Sb2Se2Te, 2D sheet, 180°-twisted bilayer, Se-on-Sb stacking | PBE+D3(BJ) | lattice parameter a 4.087 Å | average distance from each atom to its closest neighbor 2.907 Å | distance between the outermost atomic planes 16.71 Å | interlayer separation d (center to center) 9.734 Å
ScInSTe2, 2D sheet | PBE+D3(BJ) | lattice parameter a 4.044 Å | average distance from each atom to its closest neighbor 2.751 Å | distance between the outermost atomic planes 6.562 Å
ordered In0.5Al0.5Sb0.5As0.5 (space group Pmm2, no. 25) | PBE | lattice parameter a 4.351 Å | unit-cell edge length b 4.400 Å | unit cell dimension c 6.195 Å | density ρ 4.738 g/cm3 | average distance from each atom to its closest neighbor 2.617 Å | mean Sb–neighbor distance (4 nearest neighbors) 2.747 Å
In2Te3, 2D sheet, bilayer, one layer rotated by 180°, Te directly above Te | PBE+D3(BJ) | lattice parameter a 4.192 Å | average distance from each atom to its closest neighbor 2.922 Å | distance between the outermost atomic planes 17.95 Å | interlayer separation d (center to center) 10.90 Å
WHfN2 (space group P-6m2, no. 187) | PBEsol | lattice parameter a 2.919 Å | unit cell dimension c 5.838 Å | density ρ 15.04 g/cm3 | average distance from each atom to its closest neighbor 2.191 Å | mean Hf–neighbor distance (6 nearest neighbors) 2.313 Å
NiFeB2 (space group Pmc21, no. 26) | PBEsol | lattice parameter a 3.043 Å | unit-cell edge length b 3.907 Å | unit cell dimension c 5.196 Å | density ρ 7.319 g/cm3 | average distance from each atom to its closest neighbor 1.953 Å | mean Ni–neighbor distance (7 nearest neighbors) 2.116 Å
Si3H, 2D sheet, 180°-twisted bilayer with H in the hollow position | rev-vdW-DF2 | lattice parameter a 3.850 Å | distance between the outermost atomic planes 21.36 Å | interlayer separation d (center to center) 11.26 Å
TaNbS2Te2 (space group P3m1) | r2SCAN+D3(BJ) | lattice parameter a 3.502 Å | unit cell dimension c 13.16 Å | density ρ 7.048 g/cm3 | average distance from each atom to its closest neighbor 2.578 Å | mean S–neighbor distance (3 nearest neighbors) 2.468 Å
MoSeTe, sheet, two layers, parallel, Te over Mo | PBE+D3(BJ) | lattice parameter a 3.387 Å | average distance from each atom to its closest neighbor 2.596 Å | distance between the outermost atomic planes 10.12 Å | interlayer separation d (center to center) 6.627 Å
TaS2, 2D sheet, bilayer, one layer rotated by 180°, S directly above S | PBE+D3(BJ) | lattice parameter a 3.307 Å | average distance from each atom to its closest neighbor 2.469 Å | distance between the outermost atomic planes 9.623 Å | interlayer separation d (center to center) 6.485 Å
PtSnSe4 (space group C2/m, no. 12) | rev-vdW-DF2 | lattice parameter a 12.99 Å | unit-cell edge length b 3.825 Å | unit cell dimension c 6.601 Å | density ρ 7.316 g/cm3 | average distance from each atom to its closest neighbor 2.574 Å | conventional-cell β 119.3 deg
Tl2TeCl6 (space group Fm-3m, no. 225) | LDA | lattice parameter a 9.709 Å | density ρ 5.436 g/cm3 | average distance from each atom to its closest neighbor 2.712 Å | mean Tl–neighbor distance (12 nearest neighbors) 3.434 Å [measured: a = 10.13 Å (K2PtCl6 type (J1_1))]
B2CTe, 2D sheet, parallel bilayer, B-on-Te stacking | rev-vdW-DF2 | lattice parameter a 3.074 Å | average distance from each atom to its closest neighbor 1.794 Å | distance between the outermost atomic planes 9.145 Å | interlayer separation d (center to center) 6.073 Å
Bi2S3, 2D sheet, bilayer, one layer rotated by 180°, S directly above S | PBE+D3(BJ) | lattice parameter a 3.994 Å | average distance from each atom to its closest neighbor 2.775 Å | distance between the outermost atomic planes 16.79 Å | interlayer separation d (center to center) 10.14 Å
SiTe2, 2D sheet, 180°-twisted bilayer, Te-on-Si stacking | PBE+D3(BJ) | lattice parameter a 3.749 Å | average distance from each atom to its closest neighbor 2.708 Å | distance between the outermost atomic planes 9.795 Å | interlayer separation d (center to center) 6.540 Å
PtTe2, sheet, two layers, turned 180°, Te over Pt | PBE+D3(BJ) | lattice parameter a 3.985 Å | average distance from each atom to its closest neighbor 2.692 Å | distance between the outermost atomic planes 8.273 Å | interlayer separation d (center to center) 5.465 Å